* interstitial H in amorphous Ga-Zn oxide (Ga:Zn = 1:2): r2SCAN (remark: a learned potential made the glass; not checked against measurements; in r2SCAN it would probably ionise first at some sites) standard deviation over sites of the lowest single-hop barrier (charge -1, H moves among the metals) 0.30 eV